crystal  space group  system  functional  result
ScGaAlN$_3$  P3m1, #156  -  DFT-PBE  calculated band gap 1.40 eV
YScAlN$_3$  Imm2, #44  ε$_{biax}$ = -3% in the (010) plane  PET-OMat-S (machine-learned potential)  energy relative to the unstrained cell 28.95 meV/atom; mean in-plane stress, positive in tension -14.17 GPa
CuBiOTe  P4/nmm, #129  ε$_{biax}$ = -0.5% in the (001) plane  PET-OMat-S (machine-learned potential)  energy relative to the unstrained cell 0.406 meV/atom; mean in-plane stress, positive in tension -0.667 GPa
Ru$_2$Pd$_2$Si$_3$Ge  Pm, #6  -  PET-OMat-S (machine-learned potential)  lowest optical phonon at the zone centre (negative if imaginary) 98.02 cm⁻¹
InGaScAlSe6  Cm  -  SevenNet-0 (machine-learned potential)  volume 24.0 Å³ per atom
Au$_2$HgIn  P$\bar{6}$m2, #187  under 0.5 GPa pressure  DFT-PBE  density of states within about 0.4 eV of the Fermi level 0.375 states/eV per atom
Dy$_3$CoGaSe$_7$  P6$_3$, #173  -  DFT-PBE  formation energy -1.55 eV per atom
Pd2TiNiGe2  P-6m2  -  PET-OMat-S (machine-learned potential)  formation energy -0.35 eV per atom
Hf$_2$SnO$_6$  P$\bar{3}$m1, #164  -  DFT-PBEsol  hole mass (harmonic mean over directions) 0.975 m_e
InGa5P6  Cm  -  DFT-PBEsol  volume 20.9 Å³ per atom
Lu2InGaO6  P-3m1  on the lattice of Sc2InGaO6  DFT-PBEsol  hole mass (harmonic mean over directions) 0.688 m_e
CdVO3  Pm-3m  at 12 GPa  DFT-PBE  lattice constant a 3.741 Å; density 6.704 g/cm³; mean distance to the nearest neighbour 2.025 Å; mean distance from the Cd site to its 12 nearest neighbours 2.645 Å
CdCu$_3$SnSiO$_8$  R3m, #160  biaxially strained by -3% in the (0001) plane, cell otherwise fixed  hybrid DFT (HSE06)  largest spin moment on one atom 0.750 μB
Hf2Si3Ge5  I-4m2  -  DFT-PBEsol  volume 23.7 Å³ per atom
In$_3$AlP$_3$As  Aem2, #39  +1% uniaxial strain parallel to [010]  SevenNet-0 (machine-learned potential)  energy relative to the unstrained cell 0.567 meV/atom; uniaxial stress, positive in tension 0.701 GPa
Zn8S5Se3  P3m1  -  PBE+D3(BJ)  volume 20.7 Å³ per atom